Simulation summary

When In3GaSe2S2 (R3m) (+3% uniaxial strain along [11-20], other dimensions held) is calculated with PET-OMat-S+D3(BJ) (machine-learned potential), the E(ε) − E(0) is 5.272 meV/atom and the uniaxial tensile stress (negative in compression) is 2.076 GPa. We ran DFT (r2SCAN) on GeSe₂ (I-42d, tetragonal) ((110) in-plane biaxial strain of +3%, no out-of-plane cell relaxation) and found that its E(ε) − E(0) is 7.804 meV/atom and its ⟨σ_∥⟩ (tension positive) is 1.383 GPa. When zinc-blende GaSb (F-43m, cubic) ((111) in-plane biaxial strain of +2.4%, no out-of-plane cell relaxation) is calculated with DFT (r2SCAN), the E(ε) − E(0) is 12.71 meV/atom and the ⟨σ_∥⟩ (tension positive) is 2.848 GPa. We ran DFT (PBEsol) on KInS (P2₁/m, monoclinic) ((001) in-plane biaxial strain of +3%, no out-of-plane cell relaxation) and found that its E(ε) − E(0) is 5.248 meV/atom and its ⟨σ_∥⟩ (tension positive) is 0.903 GPa. We ran DFT (r2SCAN) on In₂Ga₃P₂As₃ (Imm2, orthorhombic) (+1% (001) biaxial strain) and found that its E(ε) − E(0) is 1.603 meV/atom and its ⟨σ_∥⟩ (tension positive) is 1.061 GPa. When AlVO₄ (F-43m, cubic) (+2% (001) biaxial strain) is calculated with DFT-LDA, the E(ε) − E(0) is 3.541 meV/atom and the ⟨σ_∥⟩ (tension positive) is 1.384 GPa. When BaSrAl2Ga2O8 (P-3) (+0.5% biaxial strain in the (0001) plane) is calculated with DFT (r2SCAN), the E(ε) − E(0) is 0.515 meV/atom and the ⟨σ_∥⟩ (tension positive) is 1.163 GPa. We ran DFT (PBEsol) on cubic perovskite BaZrO₃ (-2% strain applied along the [001] axis) and found that its E(ε) − E(0) is 5.942 meV/atom and its uniaxial tensile stress (negative in compression) is -6.468 GPa. When CaS (P6₃/mmc, hexagonal) (+0.5% strain applied along the [11-20] axis) is calculated with DFT (r2SCAN), the E(ε) − E(0) is 0.141 meV/atom and the uniaxial tensile stress (negative in compression) is 0.464 GPa. When beta-Ga2Se3 (Cc) (+4.5% biaxial strain in the (010) plane) is calculated with PET-OMat-S (machine-learned potential), the E(ε) − E(0) is 21.83 meV/atom and the ⟨σ_∥⟩ (tension positive) is 2.683 GPa. We ran DFT (r2SCAN) on InAl₃P₂Sb₂ (Cm, monoclinic) (+0.75% shear deformation between [010] and [001]) and found that its E(ε) − E(0) is 0.160 meV/atom and its shear stress τ is 0.264 GPa. We ran PET-OMat-S+D3(BJ) (machine-learned potential) on MgTe (R-3m, rhombohedral) (-2% strain applied along the [11-20] axis) and found that its E(ε) − E(0) is 1.679 meV/atom and its uniaxial tensile stress (negative in compression) is -0.794 GPa. When Ag₂CdSnS₄ (Pm, monoclinic) (+4.5% strain applied along the [100] axis) is calculated with r2SCAN+rVV10, the E(ε) − E(0) is 7.990 meV/atom and the uniaxial tensile stress (negative in compression) is 2.430 GPa. When GaSnSb (P-3m1, trigonal) (+3% strain applied along the [1-100] axis) is calculated with MACE-MPA-0 (machine-learned potential), the E(ε) − E(0) is 3.734 meV/atom and the uniaxial tensile stress (negative in compression) is 1.242 GPa. We ran DFT (PBEsol) on BaAl₂O₄ (Ama2, orthorhombic) (-1% (001) biaxial strain) and found that its E(ε) − E(0) is 1.743 meV/atom and its ⟨σ_∥⟩ (tension positive) is -1.901 GPa. When D019 WCo₃ (P6₃/mmc, hexagonal) (-1% (0001) biaxial strain) is calculated with EAM (force field), the E(ε) − E(0) is 3.168 meV/atom and the ⟨σ_∥⟩ (tension positive) is -4.299 GPa. We ran PET-OMat-S+D3(BJ) (machine-learned potential) on HfSn₄S₆Se₄ (P3m1, trigonal) (+0.75% (0001) biaxial strain) and found that its E(ε) − E(0) is 1.148 meV/atom and its ⟨σ_∥⟩ (tension positive) is 1.018 GPa. When MoN (P63/mmc) (+2.4% biaxial strain in the (10-10) plane, other dimensions held) is calculated with PET-OMAD-S (machine-learned potential), the E(ε) − E(0) is 27.88 meV/atom and the ⟨σ_∥⟩ (tension positive) is 17.99 GPa. When Mg₈SeSTe₆ (Pm, monoclinic) (uniaxially strained by +2% along [010], zero transverse strain) is calculated with r2SCAN+D3(BJ), the E(ε) − E(0) is 2.368 meV/atom and the uniaxial tensile stress (negative in compression) is 1.222 GPa. We ran SevenNet-l3i5 (machine-learned potential) on LaAgMo2O8 (I-4) (+3% biaxial strain in the (001) plane, other dimensions held) and found that its E(ε) − E(0) is 11.34 meV/atom and its ⟨σ_∥⟩ (tension positive) is 3.766 GPa. When ScInAl₂N₄ (P-4m2, tetragonal) (+0.8% (001) biaxial strain) is calculated with PET-OMat-S (machine-learned potential), the E(ε) − E(0) is 0.936 meV/atom and the ⟨σ_∥⟩ (tension positive) is 1.482 GPa. We ran DFT (PBEsol) on InAl3N4 (Pm) (-1% biaxial strain in the (010) plane) and found that its E(ε) − E(0) is 2.686 meV/atom and its ⟨σ_∥⟩ (tension positive) is -3.636 GPa. When ZrMnCoGe (F-43m, cubic) (-1.5% (001) biaxial strain) is calculated with r2SCAN+rVV10, the E(ε) − E(0) is 7.458 meV/atom and the ⟨σ_∥⟩ (tension positive) is -6.037 GPa. When MgGa2Se2Te2 (C2) (+2% biaxial strain in the (100) plane) is calculated with BEEF-vdW, the E(ε) − E(0) is 3.020 meV/atom and the ⟨σ_∥⟩ (tension positive) is 0.818 GPa.